Calculated properties

formula, case, functional, remark, net spin magnetic moment in charge state -2 [Bohr magnetons], "nearest-neighbour distance of the O atom (O–Si), q = -2 [Å]", "intrinsic atomic orbital charge, O atom, q = -2 [e]"
interstitial oxygen near the 4H-SiC(11-20)/SiO2 interface, "interface 2, 0.4 Å into a-SiO2, charge 0: bonded to 1 C + 2 Si, charge -2: bonded to 2 Si", DFT-HSE06, one site in one model; its rebonding leaves an atom further out short of a bond, 0.00, 1.675, -0.98